First-principles data

1. Sc3Co2Si3 (Cmcm), (010) surface, ending in 2 Sc over 2 Si: DFT-r2SCAN work function 3.3 eV
2. AgBiCr₂O₈ (silver bismuth chromium oxide) (I4̄), nitrogen substitutional on oxygen, Wyckoff position 8g (0.13, 0.74, 0.83): r2SCAN with HSE06 band edges (remark: By its imaginary polar vibration the perfect crystal would distort at 0 K, and these numbers are for the undistorted form) unpaired electrons (charge +3) 0.00, unpaired electrons (charge +2) 1, unpaired electrons (charge +1) 0.00, unpaired electrons (charge -1) 0.00
3. Sr4Se3S (R-3m), Sr vacancy, site 6c at 0 0 0.13, in the growth that favours it most: r2SCAN+rVV10 with HSE06 band edges formation energy with Fermi level at valence band top (charge +2) 2.08 eV, formation energy with Fermi level at valence band top (charge -1) 3.27 eV, formation energy with Fermi level at valence band top (charge -2) 4.18 eV
4. Ta (Im-3m), dilute P solute: DFT-r2SCAN (remark: it replaces Ta) heat of solution from its element -0.56 eV, heat of solution at saturation 2.11 eV, change of volume -6.0 Å³ per solute atom, strongest binding with a neighbouring vacancy 0.75 eV